Computed values

Sc2InAl3N6 (P3m1)
functional: PET-MAD-S 1.6 (machine-learned potential)
bulk modulus: 226 GPa